Cu₂O(100) slab with 5.6 bridge-bonded OH per nm² (native Cu oxide model), reaction O-H* + HfI4 → O-HfI3* + HI, cell footprint 1.43 nm² by rev-vdW-DF2//r2SCAN+rVV10 (remark: r2SCAN+rVV10 missed its lab check on barriers; includes a rearrangement of the surface) => activation barrier relative to the adsorbed state 1.06 eV
pristine AlN(101̄0) surface, reaction Hf(NMe2)4 → Hf(NMe2)3* + NMe2* (dissociative adsorption), cell cross-section 0.93 nm² parallel to the surface by r2SCAN+rVV10 (remark: this method missed its lab check on barriers; a barrierless path may exist; a higher saddle may lie on the way; a lower path may exist; crowded by its periodic images; the saddle covers only a later part of the step) => energy barrier measured from the start of the path 0.28 eV, apparent barrier referenced to separated reactants -5.12 eV, activation energy for the back reaction 0.20 eV
H-terminated Si(100)-(2×1), one H per dimer atom, etch step (*Ge)(*Si)(*SiH)SiF + HF(g) + H2O(g) → (*Ge)(*Si)SiF2 + *SiH2 + H2O(g) (HF breaking the Si-Si dimer bond, with H2O as the proton's relay; Ge in place of one of the site's Si neighbours), simulation cell with a 1.18 nm² cross-section parallel to the surface by RPBE//r2SCAN+rVV10 (remark: r2SCAN+rVV10 missed its lab check on barriers) => Ea from the adsorbed state 1.44 eV, energy of the TS referenced to the separated reactants 1.14 eV, reverse barrier from the adsorbed products 2.03 eV
α-cristobalite SiO₂(101) with 4.9 single Si-OH groups per nm², etch step (*O)2SiF2 + HF(g) → (*O)SiF3 + *OH (HF breaking the Si-O back bond; once the site has reacted with 1 HF), simulation cell with a 1.63 nm² cross-section parallel to the surface by ωB97M-V//r2SCAN+rVV10 with a CCSD(T) cluster correction (remark: r2SCAN+rVV10 missed its lab check on barriers; a higher saddle may lie on the way) => Ea from the adsorbed state 1.58 eV, energy of the TS referenced to the separated reactants 1.01 eV, energy barrier for the back reaction 1.21 eV
Ir(111), with a quarter layer of O in fcc hollows (2×2), etch step *Ir + *OH + HF(g) → *Ir-F + H2O(g) (HF turning OH into H2O; once the site has reacted with 1 HF), 1.02 nm² cell by r2SCAN+rVV10 (remark: not checked against measurements; no saddle was found) => energy barrier from the start of the reaction path 0.00 eV, Ea,overall (largest rise from any state to a later one, incl. desorption) 1.46 eV
otherwise clean Si(001)-2×1, with one P atom in the nearest like top site that isn't bonded to the site, reaction H* + H* → H2(g) (recombinative desorption) at the two atoms of one dimer (Si-H and Si-H), 2.36 nm² cell by r2SCAN+rVV10 (remark: this method missed its lab check on barriers) => activation energy Ea 2.57 eV, reverse barrier from the adsorbed products 0.49 eV
aminated monoclinic HfO2(001), with 3.8 bridging NH2 and 3.8 bridging OH per nm², reaction N-H* + SiMe3(NMe2) → N-SiMe3* + HNMe2 (first ligand exchange), cell cross-section 1.06 nm² parallel to the surface by r2SCAN+rVV10 (remark: this method missed its lab check on barriers) => Ea from the adsorbed state 1.54 eV, apparent barrier referenced to separated reactants 0.82 eV, reverse barrier from the adsorbed products 1.49 eV, Ea,overall incl. desorption (largest energy increase from any state to a later one) 1.54 eV
amorphous TiO2 with 4.1 OH per nm², reaction C6H6N* + H* → aniline at a full inhibitor layer of aniline (bound by aniline + OH* → C6H6N* + H2O; 2.7 per nm²), 1.46 nm² cell by r2SCAN+rVV10 (remark: this method missed its lab check on layers' densities and losses; one patch of a glass that a learned potential made) => reaction barrier 0.55 eV, reaction energy to the adsorbed products -0.29 eV, ΔE_rxn (separated products) 1.14 eV, reaction energy for desorption of the gaseous product 1.43 eV
α-AlF₃(011̄2) at the pentacoordinated surface site, ligand transfer F* + TiCl4 → Cl* + TiFCl3, which hands Cl to a top Al atom (originally bonded to 5 F), simulation cell with a 1.92 nm² cross-section parallel to the surface by rev-vdW-DF2//r2SCAN+rVV10 (remark: r2SCAN+rVV10 missed its lab check on barriers; a higher saddle may lie on the way; a lower path may exist; the saddle may be that of another motion) => Ea from the adsorbed state 1.04 eV, energy of the TS referenced to the separated reactants -0.19 eV, reverse barrier from the adsorbed products -0.01 eV
H-covered Ge(110), reaction SiH2Cl2(g) + H* → SiH2Cl* + HCl(g) (exchange with a surface group; the two bonds swap partners) at a surface Ge atom, 1.36 nm² cell by r2SCAN+rVV10 (remark: not checked against measurements) => Ea from the adsorbed state 2.13 eV, apparent barrier referenced to separated reactants 1.87 eV, reverse barrier from the adsorbed products 1.45 eV, Ea,overall incl. desorption (largest energy increase from any state to a later one) 2.13 eV
clean Si(001)-(2×1) capped with a single atomic layer of Ge, reaction Sn (adatom) + Ge (top layer) → Sn (top layer) + Ge (adatom) (an adatom's exchange into the top layer), cell cross-section 2.36 nm² parallel to the surface by HSE06-D3(BJ)//r2SCAN+rVV10 (remark: not checked against measurements; a spin crossing wasn't calculated; its electronic state is in doubt) => activation energy Ea 1.14 eV, activation energy of the reverse reaction starting from an intermediate 0.88 eV
pristine C54-TiSi₂(001), reaction Mo(cht)(CO)3 → Mo(cht)(CO)2* + CO* (Mo(cht)(CO)3 = tricarbonyl(cycloheptatriene)molybdenum), cell footprint 1.57 nm² by r2SCAN+rVV10 (remark: this method missed its lab check on barriers; a lower, reacted state exists; a structure isn't fully relaxed; includes a rearrangement of the surface; other bonds change too; the adsorbed molecule has a nearly broken bond; the slab has a lower form) => activation barrier relative to the adsorbed state 0.34 eV
amorphous phase of Si₄O₅N₂, reaction Si-N + H2O → Si-OH + H-N of one molecule with one Si-N bond, for the bond that gave the lowest TS in the search by r2SCAN on r2SCAN+rVV10 geometries (remark: barely checked against measurements; a learned potential made the glass; probably about 0.2 eV too low, to judge by coupled cluster on molecules; the attacked bond doesn't fully break) => Ea (from the molecule's lowest state next to the bond) 0.60 eV
Si0.5Ge0.5(100)-(2×1), with one H on each dimer atom, etch step (*Si)2(*SiH)GeF + HF(g) + H2O(g) → (*Si)(*SiH)GeF2 + *SiH + H2O(g) (HF breaking the Ge-Si back bond, with H2O as the proton's relay), at a site where one Ge atom starts bonded to F at 1.76, Si at 2.40, Si at 2.41, Si at 2.45 Å, 1.22 nm² cell by r2SCAN+rVV10 (remark: this method missed its lab check on barriers; one random arrangement of the alloy; other bonds change too) => Ea from the adsorbed state 1.73 eV, energy of the TS referenced to the separated reactants 0.68 eV, reverse barrier from the adsorbed products 1.21 eV
H-precovered GaN(0001̄), reaction In(CH3)3(g) + H* → In(CH3)2* + CH4(g) (exchange with a surface group; the molecule's C atom bonds to the surface group's H atom, and the rest of the molecule stays on the surface) at a surface N atom, 75% H coverage of the top-layer atoms, lateral cell area 1.05 nm² by r2SCAN+rVV10 (remark: not checked against measurements) => Ea from the adsorbed state 1.34 eV, apparent barrier referenced to separated reactants -0.46 eV, reverse barrier from the adsorbed products 1.07 eV
4H-SiC(112̄0) that is otherwise covered with H, reaction SiHCl3(g) → SiHCl2* + Cl* (dissociative adsorption; SiHCl2 goes to the C atom and Cl to the Si atom) at two bonded surface atoms (bare Si and bare C), cell cross-section 1.07 nm² parallel to the surface by r2SCAN+rVV10 (remark: this method missed its lab check on barriers) => Ea from the adsorbed state 0.09 eV, apparent barrier referenced to separated reactants -0.41 eV, activation energy for the back reaction 1.99 eV, overall energy barrier (largest rise from any state to a later one) 0.09 eV
clean InP(001)-2×4 with mixed dimers, reaction AsH3(g) → AsH2* + H* (dissociative adsorption; AsH2 goes to the In atom and H to the P atom) at the two atoms of one dimer (bare In and bare P), 2.77 nm² cell by rev-vdW-DF2//r2SCAN+rVV10 (remark: r2SCAN+rVV10 missed its lab check on barriers) => Ea from the adsorbed state 0.81 eV, apparent barrier referenced to separated reactants 0.41 eV, activation energy for the back reaction 1.32 eV
amorphous Si₃N₄, surface groups: 4.3 NH₂/nm² + 4.3 NH/nm², reaction C2H3O2* + H2O → AcOH + OH* at a full inhibitor layer of acetic acid (bound by AcOH + NH2* → C2H3O2* + NH3; 4.3 per nm²), cell footprint 1.16 nm² by ωB97M-V//r2SCAN+rVV10 (remark: r2SCAN+rVV10 missed its lab check on layers' densities and losses; its edge-sharing tetrahedra may be unusually reactive; one patch of a glass that a learned potential made; the saddle covers only part of the step; the slab has a lower form; the top comes before the co-reactant splits) => activation barrier relative to the adsorbed state 0.94 eV, transition-state energy referenced to the reactants at infinite separation 0.33 eV
amorphous Ta₂O₅ with 4.7×10¹⁴ OH/cm², reaction O-H* + HfCp2Me2 → O-Hf(C5H5)2Me* + CH4 (HfCp2Me2 = bis(cyclopentadienyl)dimethylhafnium), cell footprint 1.27 nm² by ωB97M-V//r2SCAN+rVV10 (remark: r2SCAN+rVV10 missed its lab check on barriers; one patch of a glass that a learned potential made; the saddle covers only part of the step; the slab has a lower form) => activation barrier relative to the adsorbed state 0.58 eV, transition-state energy referenced to the reactants at infinite separation -0.89 eV
amorphous Si₂N₂O slab bearing NH₂ (1.7 nm⁻²), OH (3.4 nm⁻²) and NH (3.4 nm⁻²), reaction N-H* + B2H6 → N-B2H5* + H2, cell footprint 1.18 nm² by r2SCAN+rVV10 (remark: this method missed its lab check on barriers; a lower path may exist; its edge-sharing tetrahedra may be unusually reactive; one patch of a glass that a learned potential made; other bonds change too; the slab has a lower form) => activation barrier relative to the adsorbed state 1.37 eV, transition-state energy referenced to the reactants at infinite separation 0.99 eV, largest barrier from a minimum on the path itself 1.46 eV
amorphous hydrogenated silicon carbonitride (a-SiCN:H) containing 39 at.% hydrogen (Si₃₆N₂₂C₂₈H₅₄ model), reaction Si-CH3 + NH3 → Si-NH2 + CH4 of one molecule with one Si-CH3 bond, for one representative 1.87 Å Si–C bond, attacked Si coordinated by 2 N and 2 C, leaving C by 3 H and 1 Si, at 107°, 111° and 115° to the breaking bond by r2SCAN on r2SCAN+rVV10 geometries (remark: barely checked against measurements; the glass is a bond-switching model; other bonds change too; probably about 0.2 eV too low, to judge by coupled cluster on molecules; includes the molecule's move from another atom, where it may react more easily) => Ea (from the molecule's lowest state next to the bond) 1.38 eV
bare Mo(110) surface, reaction Mo(CO)6 → Mo(CO)5* + CO* (dissociative adsorption), cell cross-section 1.12 nm² parallel to the surface by rev-vdW-DF2//r2SCAN+rVV10 (remark: r2SCAN+rVV10 missed its lab check on barriers; a higher saddle may lie on the way; the saddle covers only a later part of the step) => energy barrier measured from the start of the path 0.05 eV, apparent barrier referenced to separated reactants -4.72 eV, activation energy for the back reaction 0.37 eV
bare germanium (001) wafer surface, 2×1 reconstructed, reaction Si2H6(g) → Si2H5* + H* (dissociative adsorption; Si2H5 goes to the Sn atom and H to the Ge atom) at neighbouring atoms of two dimers in one row (bare Ge and bare Sn), cell cross-section 2.56 nm² parallel to the surface by r2SCAN+rVV10 (remark: this method missed its lab check on barriers) => Ea from the adsorbed state 0.63 eV, apparent barrier referenced to separated reactants 0.10 eV, activation energy for the back reaction 1.22 eV, overall energy barrier (largest rise from any state to a later one) 0.63 eV
pristine Co(0001), reaction MoF6 → MoF5* + F*, cell footprint 0.84 nm² by r2SCAN+rVV10 (remark: this method missed its lab check on barriers) => activation barrier relative to the adsorbed state 0.35 eV, transition-state energy referenced to the reactants at infinite separation -1.48 eV
pristine Ru(0001), reaction HfCp(NMe2)3 → C11H22HfN3* + H* (by C-H scission; HfCp(NMe2)3 = (cyclopentadienyl)tris(dimethylamido)hafnium) at a full inhibitor layer of CF3COOH (bound by CF3COOH → C2O2F3* + ½ H2; 6.3 per nm²), less one molecule per cell,, cell footprint 1.57 nm² by optB88-vdW//r2SCAN+rVV10 (remark: not checked against measurements; the adsorbed precursor is ionized, so this holds only at about one per cell) => activation barrier relative to the adsorbed state 1.77 eV
wurtzite-type CoO(0001) surface with a bridging OH coverage of 5.7 nm⁻² (model of the native oxide of Co), reaction HfCp(OMe)3 → Hf(C5H5)(OMe)2* + OMe* (HfCp(OMe)3 = (cyclopentadienyl)trimethoxohafnium), cell footprint 1.40 nm² by optB88-vdW//r2SCAN+rVV10 (remark: r2SCAN+rVV10 missed its lab check on barriers; includes a rearrangement of the surface; other bonds change too; the saddle may be that of another motion; this method nearly closes the oxide's gap) => activation barrier relative to the adsorbed state 0.29 eV
pristine W(110), reaction triazole → C2H2N3* + H* (by N-H scission; triazole = 1,2,4-triazole), cell footprint 1.13 nm² by RPBE//r2SCAN+rVV10 (remark: r2SCAN+rVV10 missed its lab check on barriers) => activation barrier relative to the adsorbed state 1.15 eV, transition-state energy referenced to the reactants at infinite separation 0.32 eV
O-covered TiN(111) (1 ML O in the sites the next N layer would occupy), 1/3 of the O carrying H, reaction C5H13O2Si* + H* → C3H8 + C2H6O2Si* at a full inhibitor layer of trimethoxy(propyl)silane (bound by Si(nPr)(OMe)3 + H* → SiC5H13O2* + CH4O; 1.8 per nm²), cell footprint 1.62 nm² by r2SCAN+rVV10 (remark: this method missed its lab check on layers' densities and losses; a higher saddle may lie on the way) => reaction barrier 1.90 eV